r2SCAN+rVV10 run on C12H8Br2N4Ni (space group No. 58) finished: mean Bader basin volume (Ni) = 10.4 Å³, mean Bader basin volume (C) = 10.6 Å³, mean Bader basin volume (N) = 18.3 Å³, mean Bader basin volume (H) = 5.7 Å³, mean Bader basin volume (Br) = 32.3 Å³
GW (G0W0 from r2SCAN) run on CaAl2Se2S2 (space group No. 66) finished: calculated band gap = 5.01 eV
r²SCAN run on NiRh9Ir2 (space group P4/mmm) finished: plasma frequency = 5.84 eV, rms Fermi velocity = 4.02 ×10⁵ m/s, resistivity times mean free path = 6.42 ×10⁻¹⁶ Ω m², lowest plasma frequency = 4.00 eV, highest plasma frequency = 6.57 eV, resistivity times mean free path along best axis = 5.27 ×10⁻¹⁶ Ω m²
r²SCAN run on Mg2Pd4InSb (space group No. 166) finished: bulk modulus = 121 GPa
r2SCAN+rVV10 run on ordered RbSe0.5S1.5 (space group No. 15) finished: hole mass (at 11° from c) = 1.8 m_e, hole mass (along b) = 2.6 m_e, hole mass (at 11° from the normal to the bc plane) = 4.7 m_e
r²SCAN run on YPd2Ga2 (space group I4/mmm) finished: electrons per atom (filled shells, Y 4d) = 1.8, band centre from the Fermi level (filled shells, Y 4d) = -2.35 eV, electrons per atom (filled shells, Pd 4d) = 9.3, band centre from the Fermi level (filled shells, Pd 4d) = -3.64 eV, electrons per atom (filled shells, Ga 4s) = 1.1, band centre from the Fermi level (filled shells, Ga 4s) = -6.84 eV
r²SCAN run on RhPO4 (space group No. 74) finished: mean Bader charge (Rh) = 1.52 e, mean Bader charge (P) = 3.85 e, mean Bader charge (O) = -1.34 e
r²SCAN run on YMnRu (space group No. 74) finished: permittivity at 633 nm (ε1) = -3.6, permittivity at 633 nm (ε2) = 22
r²SCAN run on LaBiO2Te (space group No. 107) finished: bulk modulus = 71 GPa
r²SCAN run on ullmannite-type IrSbS finished: electron density of states mass = 6.9 m_e, effective density of conduction states at 300 K = 4.6e+20 per cm³, distance to the next conduction band = 0.00 eV, hole mass = 0.55 m_e, hole density of states mass = 2.9 m_e, effective density of valence states at 300 K = 1.2e+20 per cm³
r²SCAN run on Zr4SnSb7 (space group Pm) finished: elastic constant (C11) = 162 GPa, elastic constant (C12) = 62.9 GPa, elastic constant (C13) = 49.4 GPa, elastic constant (C22) = 154 GPa, elastic constant (C23) = 51.8 GPa, elastic constant (C33) = 174 GPa
r²SCAN run on NiPt (space group No. 59) finished: mean Bader basin volume (Ni) = 10.4 Å³, mean Bader basin volume (Pt) = 16.0 Å³